DFT results

When a Co substitutional on Hf in monoclinic HfO2 (P21/c, monoclinic) (charge -1, spin 2, about C1 symmetry, nucleus: Hf with 7 O at 2.04 to 2.26 Å, 3.81 Å from the atom with the most spin) is calculated with hybrid DFT (HSE06) (remark: hardly checked against measurements for such a metal; the isotropic part lacks core polarization), the A_iso(¹⁷⁷Hf) is 6.15 MHz and the ¹⁷⁷Hf anisotropic hyperfine parameter b (A∥ = a + 2b) is 0.53 MHz.